Calculated properties

gaseous SeH(OSiMe3), name: hydrido(trimethylsiloxo)selenium; ωB97X-D3(BJ); distance between the central Se atom and a coordinating H atom 1.474 Å; d(Se–O) 1.787 Å; θ(H–Se–O) 97 °